Simulation summary

rev-vdW-DF2 predicts that the reaction CH3CH(CH3)CH3* → CH3CH(CH2)CH3* + H* on Al-terminated Ni2Al3(10-11) has a C-H bond length in the transition state (breaking bond) of 1.53 Å, an absolute value of the transition-state imaginary frequency, frozen slab of 1307 1/cm, a net Bader charge of the adsorbate at the transition state of -0.77 e and a change in forward activation energy on including zero-point energy of -0.18 eV.
PBEsol predicts that LuAlSi (Cmcm) (remark: not checked against measurements) has an EPC constant λ of 0.272, a transport electron-phonon coupling constant λtr along a of 0.282, a λtr along the b axis of 0.272, a transport electron-phonon coupling strength λtr for current along c of 0.259 and an ω_log of 20.4 meV.
ωB97X-D3(BJ) gives the exchange reaction MoHCl3(g) + SiH4(g) → MoH2Cl2(g) + SiH3Cl(g) a standard entropy of activation at 298 K (p° = 1 bar) on the triplet surface with respect to infinitely separated reactants of -136.7 J/(mol K) and a change in zero-point energy on going from the free reactants to the triplet transition state of 7.1 kJ/mol.
HSE06 predicts that a nearest-neighbor Ca_Al–Ga_Al pair in w-aluminum nitride (charge 0, spin 1/2, about C1 symmetry, nucleus: N with 2 Al at 1.90 to 1.93 Å, 1 Ga at 1.95 Å and 1 Ca at 2.22 Å, with the most spin) has an isotropic hyperfine parameter A_iso of ¹⁴N of 25.2 MHz, a nitrogen-14 anisotropic hyperfine parameter (A∥ − a)/2 of 36.1 MHz, a ¹⁴N nuclear quadrupole coupling constant of 4.79 MHz, an asymmetry parameter η of 0.24, a Voronoi spin population of the atom of 0.759 electrons and a s-projected spin magnetization within the atom's PAW sphere of 0.019 electrons.
HSE06 predicts that the Rh_W defect in tungsten(VI) oxide (WO3) (P21/c) (chemical potentials referenced to the elemental phases) (remark: a hybrid suits this metal reservoir poorly; not checked against measurements) has a defect formation energy of the -2 charge state for EF at the valence band edge of 11.65 eV and a defect formation energy of the -3 charge state for EF at the valence band edge of 13.44 eV.
r2SCAN predicts that an O atom (bonded to 3 Ga; to 1 In and 2 Ga without the defect; 2.32 Å from the defect) at an O vacancy holding two H (charge 0; as two H on metals; the missing O was bonded to 1 In, 1 Ga and 2 Zn; nearest metals Zn at 1.9 Å, Zn at 2.0 Å, In at 2.2 Å, Ga at 2.3 Å and Ga at 3.6 Å) in amorphous phase of In-Ga-Zn-O with 1:4:1 cation stoichiometry (remark: such values missed their lab check; a learned potential made the glass; includes a lasting rearrangement of the glass) has a ¹⁷O quadrupolar coupling constant C_Q of 3.97 MHz and an electric field gradient asymmetry parameter of 0.45.
HISS gives the Al_Sc defect in C-type scandia (Sc site surrounded by 6 O atoms averaging 2.12 Å away, m_tot(q = +1) = 1 μB, m_tot(q = 0) = 0 μB, q = 0 not in its ground-state configuration) (remark: this method missed its lab check) a donor level (+1/0) above Ev of 1.26 eV and a donor ionization energy (+1/0) of 5.40 eV.
r2SCAN gives N on O's site in β-Ga2O3 (C2/m) (charge +1, at a 3-fold site of O, Cs symmetry, atom: the defect's N, with 1 O and 3 Ga as neighbours) a highest single-atom vibrational wavenumber with all other atoms frozen of 651 1/cm, an Einstein wavenumber along the intermediate principal axis (all other atoms fixed) of 646 1/cm and a single-atom vibrational frequency in the softest direction with all other atoms frozen of 578 1/cm.
r2SCAN+rVV10//rev-vdW-DF2 gives the loss of one H atom from adsorbed Ir(CH2CHCH2)3 to the Ir(111) surface, leaving Ir(CH2CHCH2)2(CH2CHCH)* and H*, at an oxygen precoverage of 5.0 atoms per nm² (lateral cell area: 1.61 nm²) (remark: the same calculation in rev-vdW-DF2 missed its lab check on clean surfaces' barriers; the barrier may be far too high, as the top wasn't joined to the reactant; the barrier may be too low, as DFT didn't follow the whole path; no saddle, as the path falls straight to the products) an E_max(proposed path) − E(adsorbed reactant) of 0.17 eV.
LAK on r2SCAN geometries predicts that Si-substituted GaAlAs2 (P-4m2, 6.25% of Al atoms replaced, dopant density 6.8×10²⁰ cm⁻³) (ordered alloy, periodic dopants in charge state q = 0, undoped lattice parameters from r2SCAN, w/o SOC) (remark: not checked against measurements) has an EF relative to the CB edge (undoped host, rigid bands, equal number of added electrons) of 0.391 eV and a density of states at EF with the host bands unperturbed and EF shifted to give the same electron concentration of 5.3e+21 per eV per cm³.
r2SCAN+rVV10 gives a single Al adatom on the Al_0.75Ni_0.25 surface alloy on Al(111) (alloyed in the top layer only) (remark: this method missed its lab check on metal adatoms; a lower site may have been missed; the adatom is metastable, as it's lower once it enters or rearranges the surface; the adatom is partly embedded, or the surface buckles under it; the clean slab's structure differs between functionals; the added element's arrangement is assumed) an Eb of the adatom relative to the free atom (negative = bound) of -3.640 eV.
r2SCAN+rVV10 predicts that a C atom (in a molecule with no bond to the surface; bonded to 2 H and 2 C) of intact adsorbed Si(nPr)(OMe)3 on α-cristobalite SiO2(101) slab terminated by 2.4 Me3SiO and 2.4 OH groups per nm² of surface (θ = 0.61 nm⁻²) (remark: one of several forms of this termination) has a C–H bond length of 1.10 Å, a C-C bond length (min) of 1.52 Å, a largest bonded C–C distance of 1.53 Å and a height above the topmost non-hydrogen atom of the adsorbate-free surface of 1.7 Å.
PBE0-D3(BJ)//ωB97X-D3(BJ) gives the gas-phase reaction RuCp2 + Si(OCH3)(OSiH3)3 → Ru(CH3O)Cp + Si(OSiH3)3(cyclo[CHCHCHCHCH]) (second reactant: a molecular model of a methoxy group; surface modeled: silica) (remark: not checked against measurements) a 298 K reaction enthalpy of 333.9 kJ/mol.
RPBE//rev-vdW-DF2 predicts that the reaction NH* + O* → OH* + N* on Si-terminated HfSi(210) (axes b < c < a) has an activation energy relative to the separately adsorbed reactants of 1.84 eV.
HISS predicts that the Se_O defect in bixbyite indium(III) oxide (Ia-3) (spin magnetic moments of 0 and 1 μB in charge states +6 and +5, respectively) (remark: it has rearranged away from the named sites; one charge is never the lowest (negative U); an unsure charge correction; one vibration describes it poorly; the host also self-traps holes; from an extrapolated curve; such barriers missed their lab check, and real ones can be far lower) has a Marcus barrier for valence-band hole capture by the +5 charge state of 0.10 eV.
r2SCAN gives a nearest-neighbor V_O–V_Zr pair in HZO (HfZrO4) (Pc) (O site, 1 Hf + 2 Zr neighbours at a mean 2.11 Å, net moment 0 μB at charge 0 and 1 μB at charge -1) (remark: one charge is never the lowest (negative U); the carrier changes its orbital on the way; from an extrapolated curve; such barriers missed their lab check, and real ones can be far lower) a classical electron capture barrier at charge 0 from the configuration coordinate diagram of 0.01 eV and a Marcus barrier for electron capture in charge state 0 of 0.00 eV.